DFT results

rock-salt TiN [Fm-3m], -2% biaxial strain in the (111) plane by PBEsol (remark: without LO-TO splitting) → highest phonon wavenumber at q = 0 (without LO–TO splitting) 566 cm⁻¹
tetragonal Co₂Ni₄In₂BC [I4/mmm] by PBEsol (remark: without LO-TO splitting) → highest phonon wavenumber at q = 0 (without LO–TO splitting) 745 cm⁻¹
chalcopyrite AgTlSe₂, -2.25% biaxial strain in the (100) plane, other dimensions held by r2SCAN (remark: without LO-TO splitting) → highest phonon wavenumber at q = 0 (without LO–TO splitting) 189 cm⁻¹
trigonal YTi₂N₃ [P3̄m1] by HISS (remark: without LO-TO splitting) → highest phonon wavenumber at q = 0 (without LO–TO splitting) 596 cm⁻¹
orthorhombic In₄AlP₃Sb₂ [Imm2], at 2 GPa by HSE06 (remark: without LO-TO splitting) → highest phonon wavenumber at q = 0 (without LO–TO splitting) 381 cm⁻¹
Mn2CoSi [F-43m], on the lattice of Mn2RuSi by r2SCAN (remark: doubtful: a control may not isolate what it is meant to, or may not be quite as described; without LO-TO splitting) → highest phonon wavenumber at q = 0 (without LO–TO splitting) 320 cm⁻¹
tetragonal ZrIr₂In [I4/mmm] by PBEsol (remark: without LO-TO splitting) → highest phonon wavenumber at q = 0 (without LO–TO splitting) 222 cm⁻¹
tetragonal ScAuAg [I4mm], +1% uniaxial strain along [110] by PET-MAD-S 1.6 (machine-learned potential) (remark: without LO-TO splitting) → highest phonon wavenumber at q = 0 (without LO–TO splitting) 218 cm⁻¹